OH-terminated α-cristobalite SiO₂(101) with 4.9 single Si-OH groups per nm², loss peak (mostly the antisymmetric C-H stretch of CH3 bonded to N; the lower in wavenumber of 2 such) in the infrared difference spectrum (after less before, reacting groups only, field normal to the surface, 20 cm-1 line width) of the step O-Hf(C5H5)(NMe2)(OH)* + H2O → O-Hf(C5H5)(OH)2* + HNMe2 (earlier: HfCp(NMe2)3 binds at O-H and loses NMe2 as HNMe2, then H2O replaces the grafted group's NMe2 with OH, releasing HNMe2), simulation cell of 1.6 nm² | r2SCAN+rVV10 (remark: such values missed their lab check in r2SCAN+rVV10; the product may have lower forms) | ν̃_harm: 2991 1/cm